Mg3RuPd2Sn3 (space group P-62m) by PET-OMAD-S (machine-learned potential) (remark: without LO-TO splitting) => ω$_{max}$(Γ) 260 1/cm
intermetallic ThBi (space group P6$_3$/mmc) by HSE06 (remark: without LO-TO splitting) => ω$_{max}$(Γ) 124 1/cm
B2NSb, sheet, +0.75% biaxial strain in its plane by PBEsol (remark: without LO-TO splitting) => ω$_{max}$(Γ) 1106 1/cm
Cd$_3$Hg$_4$Se$_2$Te$_5$ (space group R3m) by PET-OMAD-S (machine-learned potential) (remark: without LO-TO splitting) => ω$_{max}$(Γ) 179 1/cm
intermetallic PdCo$_4$ (space group C2/m) by EAM (force field) (remark: without LO-TO splitting) => ω$_{max}$(Γ) 276 1/cm
B1 YSe by LDA (remark: without LO-TO splitting) => ω$_{max}$(Γ) 222 1/cm
CS$_{14}$ (space group R$\bar{3}$m), at 1.5 GPa by r2SCAN+D3(BJ) (remark: without LO-TO splitting) => ω$_{max}$(Γ) 1551 1/cm
Ni5In2Bi (space group I4/mmm) by PET-OMat-S (machine-learned potential) (remark: without LO-TO splitting) => ω$_{max}$(Γ) 228 1/cm
HfTi$_2$C (hafnium titanium carbide) (space group Cmmm) by PET-OMat-S (machine-learned potential) (remark: without LO-TO splitting) => ω$_{max}$(Γ) 623 1/cm
Sc4Sb2SiP (space group P-3m1) by MACE-MPA-0 (machine-learned potential) (remark: without LO-TO splitting) => ω$_{max}$(Γ) 308 1/cm
Mg$_2$V$_3$O$_8$ (magnesium vanadium oxide) (space group C2/m) by MACE-MPA-0 (machine-learned potential) (remark: without LO-TO splitting) => ω$_{max}$(Γ) 633 1/cm
CuBa$_2$O$_2$Cl$_2$ (space group I4/mmm) by LDA (remark: without LO-TO splitting) => ω$_{max}$(Γ) 413 1/cm
XeC$_2$O$_4$F$_2$ (space group C2/m), at 0.5 GPa by PET-OMat-S+D3(BJ) (machine-learned potential) (remark: without LO-TO splitting) => ω$_{max}$(Γ) 2356 1/cm
Ta2Cu3 (space group I4/mmm) by PET-OMat-S (machine-learned potential) (remark: without LO-TO splitting) => ω$_{max}$(Γ) 213 1/cm
intermetallic ZrNbMnFe (space group F$\bar{4}$3m) by SG4 (remark: without LO-TO splitting) => ω$_{max}$(Γ) 242 1/cm
BaLaAlS$_4$ (barium lanthanum aluminum sulfide) (space group P2$_1$/m) by PET-MAD-S 1.6 (machine-learned potential) (remark: without LO-TO splitting) => ω$_{max}$(Γ) 471 1/cm
intermetallic Co$_2$AgCu$_2$In (space group P$\bar{6}$m2) by SevenNet-l3i5 (machine-learned potential) (remark: without LO-TO splitting) => ω$_{max}$(Γ) 230 1/cm
FrK$_2$Ag$_3$Sb$_2$ (francium potassium silver antimonide) (space group R$\bar{3}$m) by r2SCAN (remark: without LO-TO splitting) => ω$_{max}$(Γ) 199 1/cm
intermetallic PdIn$_5$ (space group P4/mmm) by LDA (remark: without LO-TO splitting) => ω$_{max}$(Γ) 167 1/cm
Mn2InGe (space group P4/mmm) by PET-OMat-S (machine-learned potential) (remark: without LO-TO splitting) => ω$_{max}$(Γ) 220 1/cm
intermetallic Ni$_2$CoIn$_2$ (space group P3m1) by PET-OMat-S (machine-learned potential) (remark: without LO-TO splitting) => ω$_{max}$(Γ) 252 1/cm
RuBaGeO$_6$ (space group P312) by SevenNet-l3i5 (machine-learned potential) (remark: without LO-TO splitting) => ω$_{max}$(Γ) 625 1/cm
C$_{12}$H$_{14}$Ru (space group P2$_1$2$_1$2$_1$) by PET-OMAD-S+D3(BJ) (machine-learned potential) (remark: without LO-TO splitting) => ω$_{max}$(Γ) 3114 1/cm
Y$_2$Mn$_3$OsSi$_4$ (yttrium manganese osmium silicide) (space group P$\bar{4}$m2) by r2SCAN (remark: without LO-TO splitting) => ω$_{max}$(Γ) 389 1/cm